Compound	Space group	Method	Shallow-acceptor binding energy (hydrogenic effective-mass model) [meV]	Effective Bohr radius of a hydrogenic acceptor [Å]	Hydrogenic donor binding energy [meV]	Donor Bohr radius [Å]	Static relative permittivity ε_r screening a point charge
AlBiO3	R3m	r2SCAN	30.2	6.7	4.5	45.5	35.8
InSbSe	P21/m	r²SCAN+rVV10	112.8	6.6	46.2	16.2	9.5